DFT results

PBEsol predicts that L12 TiPd3(311) (5.8 Å thin film) has a DOS within ~0.2 eV of E_F of 0.577 states/eV per atom.